DFT results

Al(C<sub>2</sub>H<sub>5</sub>)<sub>2</sub>Cl adsorbed on Al-terminated D023-ZrAl<sub>3</sub>(110) by detailed balance with unit sticking on rev-vdW-DF2 (remark: this method missed its lab check on binding energies; some starts fell apart, so it may be short-lived) -> log10(k<sub>d</sub>/s⁻¹) for desorption at 200 °C 0.9, log10(k<sub>d</sub>/s⁻¹) for desorption at 300 °C 3.8, log10(k<sub>d</sub>/s⁻¹) for desorption at 400 °C 5.9